DFT results

formula & space group & system & method & IP [eV] \\
\hline
tetragonal LiSr₄Si₄N₈F (110) & P4nc & top layer a half-occupied layer of N, then Si, from the bulk band edges & r2SCAN & 4.13 \\
trigonal BaAg₂MgV₂O₈ (0001) & P3̄ & top layer a half-occupied layer of Ba, then O, from the bulk band edges & r2SCAN & 5.18 \\
tetragonal SrS₃ (001) & P4̄2₁m & top layer 2 S, then S, from the bulk band edges & r2SCAN & 6.22 \\
shandite Co₃InSnS₂ (0001) & - & top layer a half-occupied layer of In, then S, from the bulk band edges & r2SCAN & 4.71 \\